Simulation summary

crystal, space group, theory, volume per atom [Å³ per atom]
SrIrSn2Ge, I4mm, r2SCAN meta-GGA, 23.9
Mg2Zn2As3, C2/m, r2SCAN meta-GGA, 19.5